Crystal & Symmetry & Functional & Result \\
\hline
Ga2PtLa & Cmcm & DFT-r2SCAN & density 9.39 g/cm3; energy above the lowest-energy combination of other phases 45 meV atom⁻¹; cohesive energy per atom 4.79 eV atom⁻¹; N(E_F) 0.68 per eV per atom \\
ZnCd3S4 & P-43m & r2SCAN+rVV10 & density 4.69 g/cm3; energy above the lowest-energy combination of other phases 12 meV atom⁻¹; cohesive energy per atom 3.07 eV atom⁻¹ \\
CdZn3O4 & P3m1 & DFT-r2SCAN & density 6.02 g/cm3; energy above the lowest-energy combination of other phases 55 meV atom⁻¹; cohesive energy per atom 3.57 eV atom⁻¹ \\
Rh2NdP & Cmcm & DFT-r2SCAN & density 8.90 g/cm3; energy above the lowest-energy combination of other phases -7 meV atom⁻¹; N(E_F) 0.44 per eV per atom \\